Simulation summary

* AgAlTeS (space group Cc, no. 9): HSE06 atomic volume 26 Å^3/atom